First-principles data

With PBEsol, we obtain for K2NaHfOF5 (I4mm, #107) a ΔH_f of -3.2 eV atom⁻¹.
Calculations on Sc2SbSe (Pmmn, #59) with PBEsol yield a calculated E_gap of 0.0 eV.
With RPA@r²SCAN, we obtain for AgPd2Zn (Fm-3m, #225) (initial space group I4/mmm) a ΔH_f of -0.3 eV atom⁻¹.
Calculations on RbCO (I4/mmm, #139) with LDA yield a ΔH_f of -1.0 eV atom⁻¹.
Calculations on Mg2Au5P2 (P4/mmm) with HSE06 yield a ΔH_f of -0.1 eV atom⁻¹.
Calculations on CsRbNa2SeS (Amm2) with HSE06 yield a ΔE relative to the Imm2 configuration of -0.912 meV per atom.
With PET-OMat-S (machine-learned potential), we obtain for CoPSe (P21/c, #14) an incompressibility of 134 GPa.
Calculations on C17H15NO4 (P1, #1) with LDA (remark: doubtful: it includes the strain energy of another functional's geometry) yield a ΔH_f of -0.2 eV atom⁻¹.
With HLE16, we obtain for CuMoO4 (Cmcm, #63) (ε_[100] = +1.6%, uniaxial) a largest on-site spin moment of 0.494 μ_B.
With MACE-MPA-0 (machine-learned potential), we obtain for MgSnS2 (P4/mmm, #123) a volume of 22 Å³ per atom.
With HSE06+D3, we obtain for C8O4Te2 (Pnnm, #58) (biaxial ε_∥ = +3%, (001) plane) a volume of 18 Å³ per atom.
With PET-MAD-S 1.6 (machine-learned potential), we obtain for K2Te5 (C2/m) a G_Hill of 8.02 GPa, an aggregate Young's modulus Y (VRH) of 20.85 GPa, a ν_H of 0.299, a longitudinal wave speed c_L in a polycrystal of 2.493 km/s, a polycrystalline shear wave velocity of 1.335 km/s and a Debye temperature (elastic) of 132.3 K.
With SevenNet-l3i5 (machine-learned potential), we obtain for Pd5AuCd2 (I4/mmm) a frequency of the lowest Γ-point optical mode (negative values denote imaginary frequencies) of 60.34 cm^-1.
Calculations on GaSc2N3 (Cmcm, #63) (biaxial ε_∥ = -3%, (100) plane) with PBEsol yield a volume of 12 Å³ per atom.
Calculations on Rh3Co (Pm-3m, #221) (ε_[110] = -0.75%, uniaxial) with PBEsol yield a volume of 13 Å³ per atom.
Calculations on KSmSe2 (R-3m, #166) (ε_[11-20] = +1%, uniaxial) with r2SCAN yield a magnetization M of 1.2 μ_B/atom.